Calculated properties

r²SCAN+rVV10 gives CaZr3S6 [C2/m] a bulk modulus B0 of 55 GPa.
r²SCAN+rVV10 predicts that Cs4In4O7 [C2] has a bulk modulus B0 of 51 GPa.
PBEsol gives YRu3B2 [P6/mmm] a bulk modulus B0 of 242 GPa.
PBEsol gives Zr2MoN2 [I4/mmm] a bulk modulus B0 of 269 GPa.
r²SCAN gives Ca2Bi2TiTa2O12 [P1] a bulk modulus B0 of 101 GPa.
r²SCAN predicts that Ti5HgB8 [Pmmm] has a bulk modulus B0 of 208 GPa.
r²SCAN+rVV10 gives alpha-magnesium chloride [R-3m] a bulk modulus B0 of 24 GPa.
r²SCAN+rVV10 predicts that CdGa2GeAs4 [Pmn21] has a bulk modulus B0 of 69 GPa.
r²SCAN gives NbSiO4 [I41/amd] a bulk modulus B0 of 218 GPa.
r²SCAN predicts that Tl2Zn3Te4 [C2/c] has a bulk modulus B0 of 33 GPa.
r²SCAN gives Tl2BiInS4 [R-3m] a bulk modulus B0 of 49 GPa.
r²SCAN predicts that KCaCrO4F [P21/c] has a bulk modulus B0 of 38 GPa.